Computed values

Calculations on solute Cd atoms in Mo₃Si (trimolybdenum silicide) (space group Pm3̄n, cubic) (Δμi ≤ 0 and vacancy E_f ≥ 0 as the only bounds on the rich limits, no limits from other compounds) with RPBE on r²SCAN geometries (remark: the same calculation in r2SCAN missed its lab check; this route is in doubt) yield an equilibrium activation energy Q for diffusion via Mo vacancies in the Mo-rich limit, measured from its lowest-energy site of 5.65 eV and an activation energy for Mo-vacancy-mediated diffusion at equilibrium under Si-rich conditions, referenced to the most stable site of 3.61 eV.

Calculations on RuAl (CsCl prototype) with Al replaced by Co at the Σ5 [001](210) STGB (solute coverage 2.51 atoms/nm²) with DFT-LDA (remark: the functionals differ on the solute's moment) yield a local magnetic moment on the Co solute of 1.11 Bohr magnetons.

With r2SCAN meta-GGA, we obtain for an O atom (bonded to 3 In; 3.40 Å from the defect) at an O vacancy (charge 0; the missing O was bonded to 1 In and 2 Ga; nearest metals Ga at 1.5 Å, In at 1.5 Å, Ga at 2.5 Å, Ga at 3.3 Å and In at 3.4 Å) in amorphous indium gallium oxide with an atomic In:Ga ratio of 1:2 (remark: such values missed their lab check; a learned potential made the glass) an electric quadrupole coupling constant C_Q of the O-17 nucleus of 4.76 MHz and an asymmetry parameter η of the electric field gradient tensor of 0.62.

With r2SCAN meta-GGA, we obtain for Br at an interstitial site (Brᵢ) in alpha-quartz germania (space group P3₁21, trigonal) (at the global minimum of its migration energy profile) (remark: not checked against measurements) a lowest principal elastic dipole moment at charge +1 and EF = Ev (positive sign: defect expands the lattice) of 5.2 eV, a median eigenvalue of Pij for q = +1 and EF = Ev (positive = lattice expansion) of 5.9 eV and a largest principal elastic dipole component, q = +1, Fermi level referenced to and set at the VBM (positive sign for lattice dilation) of 9.1 eV.

With DFT (PBEsol), we obtain for CaO:Sr (rock salt, 8 Sr_Ca in 16 f.u.) (monodomain at 0 K and constant strain, one unstressed quasi-random configuration, SG P1, pseudocubic lattice parameters a ≤ b ≤ c) (remark: the same calculation in r2SCAN+rVV10 missed its lab check) an average static dielectric constant of 22.2, a total (electronic + ionic) dielectric constant along a of 23.0, a b-axis static dielectric constant of 21.8 and an εc(0) of 21.9.

Calculations on Pd on Zr's site in HfZrO4 (space group P21) (an ordered alloy) with DD-RSH-CAM yield a zero-phonon line for electron capture in charge state -1 of 3.79 eV, a Franck-Condon shift dFC for capture of an electron by a center of charge -1 of 1.47 eV, a mean phonon energy Eph for capture of an electron by the -1 charge state of 73 meV, a lower bound on the HR factor for electron capture at charge -1 of 20.0, a classical barrier for nonradiative electron capture in the -1 charge state of 0.92 eV and a free-to-bound emission peak (radiative electron capture, initial q = -1) of 2.32 eV.

Calculations on the band of the rock of CH3 bonded to N (the 3rd highest in wavenumber of 3 such; one mode per cell) at the reacting site before the step NMe2* + H* → HNMe2 (earlier: HNMe2 dissociates at a bond to H) on pristine Ir(111) (lateral cell size 1.0 nm²) with DFT (PBEsol) (remark: such values missed their lab check in r2SCAN+rVV10) yield a harmonic frequency of 1025 cm^-1.

With r²SCAN+rVV10//rev-vdW-DF2, we obtain for the reaction Cu(Me-amd)* → Cu(CH3NC(CH3)NCH2)* + H* on Al-terminated θ-CuAl2(001) precovered with 6.2 C2H5 per nm² (1.46 nm² cell, Me-amd: N,N'-dimethylacetamidinate) (remark: the same calculation in rev-vdW-DF2 missed its lab check on clean surfaces' barriers; the layer has a lower arrangement that the search missed; the surface itself rearranges; the layer rearranges into a higher form than its reference, and a lower one may exist) a transition-state energy referenced to the vapour-phase reactant of -1.71 eV and a ΔΔE_TS (covered − clean, each vs. gas phase) of 2.56 eV.

With rev-vdW-DF2, we obtain for the saddle-point configuration for an inward O hop at the Si-terminated IrSi(011) surface (axes b < a < c, the most weakly bound atom of an adsorbed layer of 5.1 O atoms/nm² (4 per cell), with the others left on the surface, between its most stable site on the surface and that up to 2.15 Å deep) (remark: the layer reconstructs the surface, and other reconstructions may be lower; a whole plane shifted sideways, so it may depend on the slab's size; rough, as the saddle is mainly a motion of other atoms; the saddle leads to a state with another adatom moved) an O local-mode frequency, lower of two normal to the migration path, host frozen of 367 cm^-1 and a vibrational wavenumber of O in the frozen host (upper of two modes normal to the path) of 381 cm^-1.

With rev-vdW-DF2, we obtain for (CH₃)₃CNH₂* decomposition to (CH₃)₃CNH* and H* on the (110) face of molybdenum carrying 2.3 acetylacetonate groups per square nanometer (1.75 nm² cell, acac: acetylacetonate) (remark: this method missed its lab check on clean surfaces' barriers; the layer has a lower arrangement that the search missed; the barrier may be too high, as the path starts above the reactants' lowest state; the clean surface's cell may differ in width) a ΔΔE_TS (covered − clean, each vs. gas phase) of 0.82 eV.

With r2SCAN meta-GGA, we obtain for Fe migration by the interstitial mechanism in Ta2N (space group P-31m) a QTAIM charge of Fe in the ground-state configuration of -1.14 e, a Fe magnetic moment in the lowest-energy configuration of 0 Bohr magnetons, a ground-state relaxation volume of 11.2 Å³, a closest Fe-Ta contact in the lowest-energy structure of 2.29 Å and a closest Fe-N contact in the lowest-energy structure of 2.56 Å.

Calculations on the ligand transfer F* + AlCl3 → Cl* + AlFCl2, which hands Cl to a top Hf atom (originally bonded to 6 F) on (100) surface of HfF₄ (lateral cell area of 1.52 nm²) with r²SCAN+rVV10 yield an equilibrium length of the newly formed Cl-Hf bond in the optimized product structure of 2.30 Å.

Calculations on gaseous GaH2(SMe) (name: dihydrido(methanethiolato)gallium) with G0W0@ωB97X-D3(BJ)//ωB97X-D3(BJ) (remark: not checked against measurements) yield a negative of the energy of occupied level 8 relative to vacuum, counted from the highest, degenerate levels grouped of 20.3 eV, a negative of the energy of occupied level 9 relative to vacuum, counted from the highest, degenerate levels grouped of 24.2 eV and a negative of the energy of occupied level 10 relative to vacuum, counted from the highest, degenerate levels grouped of 26.4 eV.

With r2SCAN meta-GGA, we obtain for the 15 O atoms (those within 4 Å of the defect) at an O vacancy with one H 2.1 Å away (charge -1; as H on metal; the missing O was bonded to 1 Ga and 3 Zn; the metals nearest to the vacant site are Ga at 1.5 Å, Zn at 1.7 Å, Zn at 1.8 Å, Zn at 2.0 Å and Zn at 3.3 Å) in amorphous In-Ga-Zn oxide (In:Ga:Zn = 1:1:2) (remark: not checked against measurements; a learned potential made the glass; it may ionize in a larger cell; metals trap two of the electrons, and in HSE06 such forms are almost never as stable as charge +1; without the cell's charged background, about 0.2 eV higher per unit of positive charge) an average initial-state O 1s BE shift vs. the same atoms in the defect-free cell of -0.12 eV.

Calculations on Pt on Si's site with added H near the interface of SiO2 on Si0.75Ge0.25(001) strained to Si (in the Si₀.₇₅Ge₀.₂₅, 3.4 Å away from interface 1) with HISS (remark: one site in one model; shallow levels aren't counted) yield an equilibrium charge state with EF = E_VBM of Si₀.₇₅Ge₀.₂₅ of 1 e and a stable charge state for the Fermi level at the Si₀.₇₅Ge₀.₂₅ conduction band minimum of -1 e.

With transition-state theory with Eckart tunneling on PW6B95-D3(BJ)//ωB97X-D3(BJ), we obtain for TaI₅ + Si₂Cl₆ → Ta(SiCl₃)I₄ + SiCl₃I (silylation, gas phase) (remark: not checked against measurements) a log₁₀ of the second-order rate constant (cm³ molecule⁻¹ s⁻¹) in the infinite-pressure limit at 100 °C of -37.7, a log₁₀ of the second-order rate constant (cm³ molecule⁻¹ s⁻¹) in the infinite-pressure limit at 200 °C of -33.2, a log₁₀ of the second-order rate constant (cm³ molecule⁻¹ s⁻¹) in the infinite-pressure limit at 300 °C of -30.3 and a log₁₀ of the second-order rate constant (cm³ molecule⁻¹ s⁻¹) in the infinite-pressure limit at 400 °C of -28.2.

Calculations on the vacancy–C complex (VO–CO) in α-aluminum oxide (total spin moment of 1 μB in the +1 charge state and 0 μB in the 0 charge state, with a metastable structure in the +1 charge state) with r2SCAN meta-GGA (remark: such values missed their lab check) yield a 0 K emission peak width (FWHM) for capture of a CBM electron by the +1 charge state of 0.70 eV and a 0 K emission peak width (FWHM) for capture of a VBM hole by the 0 charge state of 0.72 eV.

Calculations on a Fe substitutional on Si (FeSi) in 3C-silicon carbide (space group F4̄3m, cubic) (total spin moment of 2 μB in the +2 charge state and 1 μB in the +1 charge state) with DD-r²SCAN (remark: the spin is unsure) yield a ΔQ (+2/+1) of 0.47 amu^½ Å and a maximum ionic displacement between the +2 and +1 charge states of 0.03 Å.

With r²SCAN+rVV10, we obtain for the reaction GaCl3(g) + NH2* → NH(GaCl2)* + HCl(g) (exchange with a surface group; the two bonds swap partners) at a surface Al atom on (0001) surface of AlN, hydrogen-terminated away from the reaction site (H-covered to 0.75 monolayer, next to an H-covered Al, 1.00 nm² periodic surface cell) (remark: not checked against measurements; the surface rearranged as it relaxed) an energy of the separated products relative to the separated reactants of -0.65 eV.

Calculations on gaseous AlMeF2 (name: difluoro(methyl)aluminium) with binary-encounter-Bethe (BEB) theory on G0W0 levels//ωB97X-D3(BJ) (remark: not checked against measurements) yield an electron collisional ionisation rate coefficient in a Maxwellian plasma with kT_e = 2 eV of 5e-17 m³/s, an electron collisional ionisation rate coefficient in a Maxwellian plasma with kT_e = 3 eV of 6.5e-16 m³/s, an electron collisional ionisation rate coefficient in a Maxwellian plasma with kT_e = 5 eV of 6e-15 m³/s and an electron collisional ionisation rate coefficient in a Maxwellian plasma with kT_e = 10 eV of 4.1e-14 m³/s.

Calculations on an In atom (bonded to 5 O and 1 H; to 5 O without the defect; 1.92 Å from the defect) at interstitial H (charge -1; as H on metal; nearest metals Zn at 1.7 Å, In at 1.9 Å, Zn at 2.9 Å, Zn at 3.3 Å and Zn at 3.4 Å) in amorphous indium zinc oxide with an atomic In:Zn ratio of 1:1 with r2SCAN meta-GGA (remark: such values missed their lab check, which had only other elements; a learned potential made the glass; usually not the lowest form at this charge; includes a lasting rearrangement of the glass) yield a C_Q(¹¹⁵In) of 253 MHz and an asymmetry parameter η of the electric field gradient tensor of 0.38.

Calculations on the reaction HCOOH* → COOH* + H* on Ru(10-15) precovered with 1.2 chd per nm² (1.69 nm² cell, chd: 1,3-cyclohexadiene) with harmonic transition-state theory on RPBE//rev-vdW-DF2 (remark: any barrier to entering the layer is left out; the saddle is mainly another motion than the bond's breaking) yield a log10(sr) at 300 °C, with sr the reactive sticking coefficient without blocking by the layer of -1.7.

With r2SCAN meta-GGA, we obtain for zirconium interstitial in amorphous Ni₆₀Nb₄₀ (relaxed from the largest voids, site-averaged) (remark: not checked against measurements; a learned potential made the glass; other atoms move most in some hops) a dissolution energy at the saddle point of the lowest-barrier hop, relative to bulk Zr of 2.46 eV.

With RPBE//rev-vdW-DF2, we obtain for the reaction MoCl5* → MoCl4* + Cl* on Si-terminated tetragonal MoSi2(112) precovered with 5.6 I per nm² (1.24 nm² cell) (remark: this method puts whole depositions too far uphill; the surface itself rearranges; the layer rearranges into a higher form than its reference, and a lower one may exist; the search may have missed a lower arrangement of the layer) an energy change of the surface reaction, each species adsorbed on its own of 1.18 eV.

Calculations on an ordered monolayer of the carboxylic acid C5H10O2 (R-COOH → RCOO* + ½ H2, R = butyl) on clean niobium (110) surface (4.34 × 10¹⁴ molecules/cm², 1 per cell) with r²SCAN+rVV10 on rev-vdW-DF2 geometries (remark: this kind of calculation missed its lab check; such changes were mostly too negative; a carboxylate has bent over, and binds through its carbon too) yield a change in work function after coating (Δφ) of -1.36 eV.

Calculations on the gas-phase oxidative addition RhCl3 + GeH4 → RhH(GeH3)Cl3 with ωB97M-V//ωB97X-D3(BJ) yield an Eckart tunneling correction factor for the highest transition state at 100 °C of 1, an Eckart tunneling correction factor for the highest transition state at 200 °C of 1, an Eckart tunneling correction factor for the highest transition state at 300 °C of 1 and an Eckart tunneling correction factor for the highest transition state at 400 °C of 1.

With r2SCAN meta-GGA, we obtain for the vacancy–Si complex (VO–SiHf) in monoclinic hafnia (O site surrounded by 3 Hf atoms averaging 2.08 Å away, m_tot(q = -2) = 0 μB, m_tot(q = -3) = 1 μB, q = -3 not in its ground-state configuration) (remark: a lower electronic state was found; it has rearranged away from the named sites; one charge is never the lowest (negative U); from an extrapolated curve; such barriers missed their lab check, and real ones can be far lower) a non-radiative electron-capture barrier by Marcus theory, starting from charge state -2 of 0.22 eV.

With r²SCAN on r²SCAN+rVV10 geometries, we obtain for a surface Ga atom (bonded to 3 N, and to O of the adsorbate; level with the adsorbate-free surface's top heavy atom) beside intact adsorbed acetylacetone (enol) on pristine GaN(101̄0) (adsorbed at an areal density of 1.01/nm²) (remark: at best metastable, as a reacted form is lower) a Bader atomic charge q(Ga) in the electronic ground state of 1.68 e and a net Bader charge of the core-ionized gallium atom, core-hole charge included of 2.02 e.

Calculations on one H atom on free-standing monolayer 1H-MoS₂ with two S vacancies, one in each face and as close as they can be with r²SCAN+rVV10 (remark: only between two bound sites, not for getting free; leaving the opening costs more) yield a zero-point correction to the barrier for crossing the sheet from where the species lands of 0.03 eV.

With DFT (PBEsol), we obtain for zinc-doped ZrO₂ in the polar Pca2_1 phase, Zn on 3.12% of cation sites with compensating V_O on 1.56% of O sites (ε = +2% (biaxial), (001) film, Zr₃₁ZnO₆₃ SQS supercell, uniform P reversal along the tetragonal-mediated path) (remark: not checked against measurements; the tetragonal structure is no minimum here, so the path may pass by others) a ΔE between final and initial polarization states, E_final − E_initial, with dopants kept on their original sites of 6.5 meV per formula unit and a half of the polarisation reversal 2P_s along the c-axis of 42.2 μC/cm².

With B2GP-PLYP-D3(BJ)//ωB97X-D3(BJ), we obtain for the gas-phase dissociative electron attachment e⁻ + AsMe2(NEt2) → AsMe2⁻ + NEt2 (remark: not checked against measurements) a thermochemical threshold Eth(0 K) of 1.79 eV.

With r²SCAN+rVV10, we obtain for a surface Ti atom (bonded to 5 O, and to Cl of the adsorbate; 1.6 Å below the adsorbate-free surface's top heavy atom; one of 2 alike) beside intact adsorbed TiCl4 on hydroxylated anatase TiO2(001), with 4.7 terminal OH per nm² (coverage 0.78 per nm²) (remark: the real surface's full reconstruction is left out; a bond of the surface opens) a shortest Ti-O bond distance of 1.72 Å, a length of the longest titanium–oxygen bond of 2.25 Å and a Ti–Cl(ads) bond length of 2.56 Å.